Calculated properties

Within DFT (PBEsol), SrNbNO2 (P4mm) is found to have a shear modulus (Hill average) of 63.61 GPa, a Young's modulus (Hill average) of 160.5 GPa, an elastic constant C11 of 308.2 GPa, an elastic constant C12 of 95.35 GPa and an elastic constant C13 of 91.24 GPa.

ScAlTa2O8 (Imm2, no. 44) was studied in DFT (PBEsol), where its static dielectric constant equals 47.2.

Within N12, LiNbOsSi (F-43m, no. 216) (remark: without LO-TO splitting) is found to have a highest zone-center phonon of 470 cm-1.

MgPt6Al (P4/mmm, no. 123) was studied in DFT-LDA, where its calculated band gap equals 0.00 eV.